First-principles data

When interstitial O near the interface of amorphous Al2O3 on amorphous InGa3Zn2O8 (1.2 Å into the amorphous Al2O3 from interface 2, bonded to 1 Ga + 1 O + 1 Zn at charge +2, bonded to 2 Al + 1 Zn at charge -2) is calculated with HSE06 (remark: one site in one model; the glass itself may hold the carrier; includes a wider rearrangement of the stack; not converged with the cell's size; this method missed its lab check), the Fermi level above the amorphous InGa$_{3}$Zn$_{2}$O$_{8}$ VBM at which charge states 0 and -2 have equal formation energy is 2.17 eV, the (0/-2) charge transition level below the CBM of amorphous InGa$_{3}$Zn$_{2}$O$_{8}$ is 0.69 eV, the Fermi level above the amorphous Al$_{2}$O$_{3}$ VBM at which charge states 0 and -2 have equal formation energy is 1.82 eV and the (0/-2) charge transition level below the CBM of amorphous Al$_{2}$O$_{3}$ is 3.62 eV.